First-principles data

Crystal  Space group  System  Method  net magnetization [Bohr magnetons per atom]
CrTiN₂(110) surface  P4/mmm  4.2-Å-thick slab  PBEsol  0.51